{"compound": "4H-SiC", "system": "initial symmetry P63mc, configuration 1", "method": "PBEsol", "remark": "doubtful: it includes the strain energy of another functional's geometry", "energy of formation [eV per atom]": -0.27, "experimental value": "formation enthalpy -66.6 kJ/mol (4H)"}
{"compound": "TaCsSe3", "space_group": "#186", "method": "r2SCAN", "energy of formation [eV per atom]": -1.18}
{"compound": "NiV7O12F4", "space_group": "#8", "method": "PBE+U", "energy of formation [eV per atom]": -2.53}
{"compound": "AlHf4GeC2", "space_group": "#187", "method": "SCAN", "remark": "doubtful: it includes the strain energy of another functional's geometry", "energy of formation [eV per atom]": -0.85}
{"compound": "PtRh", "space_group": "#166", "method": "PET-OMat-S (machine-learned potential)", "energy of formation [eV per atom]": -0.01}
{"compound": "Ga3YN4", "space_group": "Cm", "method": "r2SCAN", "energy of formation [eV per atom]": -0.76}
{"compound": "Zn2CdMgTe4", "space_group": "#8", "method": "PW91", "remark": "doubtful: it includes the strain energy of another functional's geometry", "energy of formation [eV per atom]": -0.55}
{"compound": "Sc3BTl", "space_group": "Pm-3m", "method": "MACE-MPA-0 (machine-learned potential)", "energy of formation [eV per atom]": -0.36}
{"compound": "NbTaV2O8", "space_group": "#12", "method": "PBEsol", "remark": "doubtful: it includes the strain energy of another functional's geometry", "energy of formation [eV per atom]": -2.69}
{"compound": "WPCl", "space_group": "#187", "method": "LDA", "remark": "doubtful: it includes the strain energy of another functional's geometry", "energy of formation [eV per atom]": -0.15}
{"compound": "SnSi3O8", "space_group": "#160", "method": "revPBE", "energy of formation [eV per atom]": -2.08}
{"compound": "Cu3Ni3Sb2", "space_group": "#25", "method": "r2SCAN", "energy of formation [eV per atom]": -0.01}
{"compound": "Ge2N2O", "space_group": "Cmc21", "method": "RPBE", "energy of formation [eV per atom]": -0.34}
{"compound": "TiP", "space_group": "#225", "system": "initial structure: C2/m", "method": "AM05", "remark": "doubtful: it includes the strain energy of another functional's geometry", "energy of formation [eV per atom]": -1.17, "experimental value": "TiP (hexagonal, P63/mmc): formation enthalpy -283 kJ/mol (298 K)"}
{"compound": "Sc3Si6N11", "space_group": "P4bm", "method": "PET-OMAD-S (machine-learned potential)", "energy of formation [eV per atom]": -1.36}
{"compound": "BAlNP", "space_group": "Pmc21", "method": "PBEsol", "energy of formation [eV per atom]": -0.63}
{"compound": "YGa3", "space_group": "Pm-3m", "method": "PET-OMat-S (machine-learned potential)", "energy of formation [eV per atom]": -0.52}
{"compound": "NiAs", "space_group": "#36", "method": "vdW-DF2", "remark": "doubtful", "energy of formation [eV per atom]": -0.04, "experimental value": "NiAs (hexagonal, P63/mmc): formation enthalpy -72 kJ/mol (298 K)"}
{"compound": "MoSeTe", "space_group": "#186", "method": "r2SCAN", "remark": "doubtful: it includes the strain energy of another functional's geometry", "energy of formation [eV per atom]": -0.50}
{"compound": "Bi2AlSc", "space_group": "#166", "method": "PET-OMAD-S (machine-learned potential)", "energy of formation [eV per atom]": -0.17}
{"compound": "PdBrCl", "space_group": "#9", "method": "rev-vdW-DF2", "energy of formation [eV per atom]": -0.54}
{"compound": "InCuS", "space_group": "Pma2", "method": "SevenNet-l3i5 (machine-learned potential)", "remark": "doubtful: it includes the strain energy of another functional's geometry", "energy of formation [eV per atom]": -0.12}
{"compound": "Hg3SSeTe", "space_group": "#44", "method": "TPSS", "remark": "doubtful: it includes the strain energy of another functional's geometry", "energy of formation [eV per atom]": -0.12}
{"compound": "NbInS4", "space_group": "#166", "method": "LAK", "remark": "doubtful: it includes the strain energy of another functional's geometry", "energy of formation [eV per atom]": -0.64}